First-principles data

[r2SCAN+U] MgNiSnO4 (space group Imma, #74), 300 K: heat-carrier mean free path (median) = 180 nm, median vg (heat carriers) = 3.7 km s⁻¹, thermal-conductivity-weighted median phonon lifetime = 46 ps
[r²SCAN] InGa3N4 (space group Cm, #8), 600 K: heat-carrier mean free path (median) = 110 nm, median vg (heat carriers) = 3.4 km s⁻¹, thermal-conductivity-weighted median phonon lifetime = 30 ps
[r²SCAN] Ba2PtZrO6 (space group Fm-3m, #225), 300 K: heat-carrier mean free path (median) = 55 nm, median vg (heat carriers) = 3.1 km s⁻¹, thermal-conductivity-weighted median phonon lifetime = 13 ps
[r²SCAN] Hf3TiO8 (space group P-1, #2), 300 K: heat-carrier mean free path (median) = 23 nm, median vg (heat carriers) = 2.9 km s⁻¹, thermal-conductivity-weighted median phonon lifetime = 7.1 ps
[r²SCAN] strontium germanate (space group P212121, #19), 300 K: heat-carrier mean free path (median) = 11 nm, median vg (heat carriers) = 2.3 km s⁻¹, thermal-conductivity-weighted median phonon lifetime = 4.3 ps
[r²SCAN] GaAl2N3 (space group Cm, #8), 600 K: heat-carrier mean free path (median) = 200 nm, median vg (heat carriers) = 4.8 km s⁻¹, thermal-conductivity-weighted median phonon lifetime = 35 ps
[r2SCAN+rVV10] pyrite-type MgTe2 (space group Pa-3), at 600 K: heat-carrier mean free path (median) = 14 nm, median vg (heat carriers) = 1.3 km s⁻¹, thermal-conductivity-weighted median phonon lifetime = 12 ps
[r²SCAN] filled skutterudite CeRu4P12, 300 K: heat-carrier mean free path (median) = 59 nm, median vg (heat carriers) = 3.4 km s⁻¹, thermal-conductivity-weighted median phonon lifetime = 16 ps
[r2SCAN+rVV10] Ba3GeS5 (space group I4/mcm, #140), 300 K: heat-carrier mean free path (median) = 9.3 nm, median vg (heat carriers) = 2.1 km s⁻¹, thermal-conductivity-weighted median phonon lifetime = 3.9 ps
[r2SCAN+U] Cr2MoSiO6 (space group P1), at 600 K: heat-carrier mean free path (median) = 20 nm, median vg (heat carriers) = 4.2 km s⁻¹, thermal-conductivity-weighted median phonon lifetime = 3.9 ps
[r2SCAN+U] MnTi2SbO8 (space group Cmmm, #65), 300 K: heat-carrier mean free path (median) = 18 nm, median vg (heat carriers) = 3.8 km s⁻¹, thermal-conductivity-weighted median phonon lifetime = 4.1 ps
[r2SCAN+U] CoMnCrO4 (space group P4122), at 300 K: heat-carrier mean free path (median) = 98 nm, median vg (heat carriers) = 4.0 km s⁻¹, thermal-conductivity-weighted median phonon lifetime = 22 ps
[r²SCAN] YScTeO6 (space group P-31c, #163), 600 K: heat-carrier mean free path (median) = 24 nm, median vg (heat carriers) = 3.3 km s⁻¹, thermal-conductivity-weighted median phonon lifetime = 6.4 ps
[r²SCAN] magnesium metasilicate (space group Pbcn, #60), 600 K: heat-carrier mean free path (median) = 3.9 nm, median vg (heat carriers) = 3.8 km s⁻¹, thermal-conductivity-weighted median phonon lifetime = 1.0 ps
[r2SCAN+rVV10] MgCdZn2Te4 (space group I-42m, #121), 300 K: heat-carrier mean free path (median) = 170 nm, median vg (heat carriers) = 1.8 km s⁻¹, thermal-conductivity-weighted median phonon lifetime = 91 ps
[r2SCAN+rVV10] VOF3 (space group P21/c), at 300 K: heat-carrier mean free path (median) = 7.3 nm, median vg (heat carriers) = 2.3 km s⁻¹, thermal-conductivity-weighted median phonon lifetime = 2.7 ps